Simulation summary

DFT (PBEsol) gives Mg4Al3GaAs4O4 [P1] (remark: doubtful) an average ε∞ of 7.939 and a n_avg (long-wavelength limit, mean over directions) of 2.818.
DFT-LDA predicts that beta-NaFeO2-type magnesium silicon nitride has an average ε∞ of 4.330 and a n_avg (long-wavelength limit, mean over directions) of 2.081.
DFT (PBEsol) predicts that BaS3 (barium trisulfide) [Aea2, No. 41] (remark: doubtful) has an average ε∞ of 5.413 and a n_avg (long-wavelength limit, mean over directions) of 2.327.
r2SCAN+D3(BJ)-ATM predicts that Sc2S3 (scandium(III) sulfide) [P2_1/m, No. 11] has an average ε∞ of 6.702 and a n_avg (long-wavelength limit, mean over directions) of 2.589.
DFT (PBEsol) predicts that Ga4Al2P3As3 [P-4m2, No. 115] (uniaxial strain ε = +1.5% along [100]) (remark: doubtful) has an average ε∞ of 10.95 and a n_avg (long-wavelength limit, mean over directions) of 3.309.
DFT (r2SCAN) predicts that SrPb3Te4 [Cmmm] has an average ε∞ of 14.50 and a n_avg (long-wavelength limit, mean over directions) of 3.808.
DFT (PBEsol) gives Na2SnCl5F [Cm, No. 8] an average ε∞ of 2.893 and a n_avg (long-wavelength limit, mean over directions) of 1.701.
DFT (PBEsol) predicts that SnZn4Se5 [Imm2, No. 44] (+1% biaxial strain in (001), no Poisson relaxation) (remark: doubtful) has an average ε∞ of 8.611 and a n_avg (long-wavelength limit, mean over directions) of 2.934.
DFT (r2SCAN) predicts that YSeF (yttrium fluoroselenide) [Pnma, No. 62] (remark: doubtful) has an average ε∞ of 4.700 and a n_avg (long-wavelength limit, mean over directions) of 2.168.
r2SCAN+D3(BJ)-ATM gives Cd5MgS4Te2 [Pmm2, No. 25] (remark: doubtful) an average ε∞ of 5.855 and a n_avg (long-wavelength limit, mean over directions) of 2.420.
DFT (PBEsol) predicts that ordered Cs0.25Rb0.75Sr0.5Ca0.5As [Fmm2, No. 42] (pressure: 0.5 GPa) (remark: doubtful) has an average ε∞ of 6.146 and a n_avg (long-wavelength limit, mean over directions) of 2.479.
DFT (PBEsol) gives MgV2S2O4 [C2/m, No. 12] an average ε∞ of 5.979 and a n_avg (long-wavelength limit, mean over directions) of 2.445.
DFT (PBEsol) predicts that Mg2CdZnO4 [P-4m2] (+1% uniaxial strain along [001]) (remark: doubtful) has an average ε∞ of 4.196 and a n_avg (long-wavelength limit, mean over directions) of 2.049.
SOGGA11 gives AgIn2AsS2 [I-4m2, No. 119] (remark: doubtful) an average ε∞ of 8.154 and a n_avg (long-wavelength limit, mean over directions) of 2.856.
DFT (PBEsol) predicts that Ba3TiSn2O9 [P-3m1, No. 164] has an average ε∞ of 5.160, a n_avg (long-wavelength limit, mean over directions) of 2.272 and an optical anisotropy Δn (ne − no) of -0.009.
r2SCAN+D4 predicts that Li4CuNBrCl [Imm2, No. 44] (-0.5% equibiaxial strain in (010)) has an average ε∞ of 4.109 and a n_avg (long-wavelength limit, mean over directions) of 2.027.
DFT (PBEsol) predicts that Ba3Y4O9 [R3, No. 146] has an average ε∞ of 4.269, a n_avg (long-wavelength limit, mean over directions) of 2.066 and an optical anisotropy Δn (ne − no) of 0.016.
DFT (PBEsol) gives ilmenite-type cadmium metastannate (+2.4% equibiaxial strain in (10-10)) (remark: doubtful) an average ε∞ of 5.100 and a n_avg (long-wavelength limit, mean over directions) of 2.258.
DFT (r2SCAN) gives BiSbNb2O8 [P-1] an average ε∞ of 5.433 and a n_avg (long-wavelength limit, mean over directions) of 2.331.
r2SCAN+D3(BJ)-ATM predicts that MgAl2Se2S2 [P2, No. 3] has an average ε∞ of 4.607 and a n_avg (long-wavelength limit, mean over directions) of 2.147.
DFT (r2SCAN) gives ordered ZnSn0.5Si0.5Sb0.5P1.5 [P1, No. 1] (remark: doubtful) an average ε∞ of 11.57 and a n_avg (long-wavelength limit, mean over directions) of 3.402.
r2SCAN+D3(BJ)-ATM predicts that CsAuHgTe2 [Cmme, No. 67] has an average ε∞ of 6.883 and a n_avg (long-wavelength limit, mean over directions) of 2.624.
DFT (PBEsol) predicts that CsSrInI6 [P312, No. 149] has an average ε∞ of 3.462 and a n_avg (long-wavelength limit, mean over directions) of 1.861.
EV93 gives K3RbPd2H4 [Amm2] an average ε∞ of 4.750 and a n_avg (long-wavelength limit, mean over directions) of 2.179.